DFT results

PBEsol predicts that SnGeO4 in Cmmm has an a-axis lattice constant of 6.451 Å, a b of 6.563 Å, a c of 3.060 Å, a density ρ of 6.546 g/cm³, a ⟨dNN⟩ of 1.929 Å and a Ge–neighbour distance averaged over the 6 closest atoms of 1.924 Å.

PBEsol predicts that the (010) surface of MnFeCo2 in Imm2 (4.0 Å film) (remark: doubtful) has a mean density of states in a window of roughly ±0.2 eV centred on EF of 0.954 states/eV per atom.

LDA predicts that BaSrHfSnO₆ in I4̄ has a calculated Eg of 3.99 eV.

optB88-vdW predicts that a neutral vacant Zr site (Va(Zr)) (next to 6 N) in Zr₅CN₄ in C2/m (30 atoms per supercell) has a mean density of states in a window of roughly ±0.4 eV centred on EF of 0.246 states/eV per atom.

Measurements on TiAl3 (Pm-3m) find a = 3.967 Å (metastable L1_2, AuCu3 type, made by mechanical alloying). Measurements on TiAl3 (I4/mmm) find a density of 3.35 g/cm³. PBE gives L12 TiAl3 in Pm-3m a density ρ of 3.396 g/cm³, a ⟨dNN⟩ of 2.813 Å, an a-axis lattice constant of 3.979 Å, an Al–neighbour distance averaged over the 12 closest atoms of 2.813 Å and a Ti–neighbour distance averaged over the 12 closest atoms of 2.813 Å.

AM05 gives ordered NiGe₀.₂₅Si₀.₇₅ in R3 (remark: doubtful: it includes the strain energy of another functional's geometry) an enthalpy of formation of -0.44 eV atom⁻¹.

PBE predicts that TiIn(112̄0) in P6̄m2 (9.3 Å thick film) has a mean density of states in a window of roughly ±0.2 eV centred on EF of 1.230 states/eV per atom, a spin polarization near EF of 10.77 % and a largest on-site spin moment of 0.521 μ_B.

PBEsol predicts that Y₂Sc₃InN₆ in Cm has an Y–neighbour distance averaged over the 6 closest atoms of 2.347 Å.

HSE06@PBE predicts that a sheet of Bi4S3Se3 in C2/m (2 layers) has a calculated Eg of 0.97 eV.

PBE+D4 predicts that a neutral vacant Au site (Va(Au)) in NaAu₂ in I4₁/amd ((001)-oriented, in-plane biaxial strain of -0.5%, supercell size 24 atoms) has a mean density of states in a window of roughly ±0.4 eV centred on EF of 0.272 states/eV per atom.

PBEsol predicts that ZrTa₂Si₆ in C222 has a mean density of states in a window of roughly ±0.4 eV centred on EF of 0.241 states/eV per atom.

MACE-MPA-0 (machine-learned potential) gives LaYTa₂O₈ in C2 an enthalpy of formation of -3.42 eV atom⁻¹.

PBE predicts that the (001) surface of Ni3In2Bi2 in C2/m (10.5 Å film) has a workfunction of 3.88 eV.

PET-OMat-S (machine-learned potential) gives FeCoNi₂(110) in Pmm2 (8.1 Å thick film) a surface energy of 2.05 J/m^2.

PBEsol predicts that a neutral vacant Al site (Va(Al)) (next to 6 Al and 8 Cu) in CoCu₂Al₃ in P4/mmm (24-atom supercell, elemental reference states) has an E_f of 1.00 eV.

r2SCAN predicts that ordered InSe₀.₅S₀.₅ in Pmn2₁ has an electron band mass of 0.35 m_e.

PBEsol predicts that AuGa(100) in Pnma (15.5 Å thick film) (remark: doubtful: it includes the strain energy of another functional's geometry) has a surface energy of 1.06 J/m^2.

WC predicts that PbGe(110) in F4̄3m (6.8 Å thick film) has a mean density of states in a window of roughly ±0.2 eV centred on EF of 0.433 states/eV per atom.

PBEsol gives BeFeNiSi(110) in F4̄3m (3.8 Å thick film) (remark: doubtful) a ⟨dNN⟩ of 2.264 Å, a distance between the top and bottom atomic planes of the slab of 2.048 Å and a shortest interatomic distance of 2.241 Å.

PET-MAD-S 1.6 (machine-learned potential) predicts that YScGa₂N₄ in C2/m has a V/N of 11.1 Å^3/atom.

LDA gives LuNi₂B₂C (lutetium nickel borocarbide) in Fmmm an a-axis lattice constant of 4.814 Å, a b of 4.818 Å, a c of 10.36 Å, a density ρ of 9.012 g/cm³, a ⟨dNN⟩ of 1.819 Å and a Ni–neighbour distance averaged over the 4 closest atoms of 2.032 Å.

PBE gives a (100) slab of Si₂C (disilicon carbide) in Imm2 (8.1 Å thick film) a ⟨dNN⟩ of 1.950 Å, a distance between the top and bottom atomic planes of the slab of 7.769 Å and a shortest interatomic distance of 1.810 Å.

r2SCAN+rVV10 predicts that a two-dimensional crystal of Sb₂Te₃ (antimony telluride) in R3̄m (1L) (remark: doubtful: it includes the strain energy of another functional's geometry) has an enthalpy of formation of -0.07 eV atom⁻¹.

r2SCAN predicts that Ge₄Si₃C(112̄0) in P3m1 (5.6 Å thick film) has a workfunction of 4.85 eV.